CoGeF4 (C2/c), at 3 GPa | r²SCAN | volume per atom: 12.4 Å³ per atom
Y2PtAuGa4Al8 (I4/mmm, #139) | SevenNet-l3i5 (machine-learned potential) | lowest ω_opt(Γ) (< 0 if imaginary): 43.79 cm⁻¹
C2H2N2O (Pnma, #62), at 2 GPa | HSE06+D3 | computed band-gap energy: 5.26 eV
Mn2Ru5RhGa4 (Cm, #8), +2% isotropic strain within the (010) plane | r²SCAN (remark: not the ground state) | density of electronic states g(E) within roughly 0.4 eV on either side of the Fermi level: 0.608 states/eV per atom | spin polarisation near the Fermi level: 34.66 % | maximum spin magnetic moment on a single atom: 3.526 μ_B | strain-induced change in total energy: 11.34 meV/atom | average in-plane stress (σ_xx + σ_yy)/2 (tensile > 0): 6.588 GPa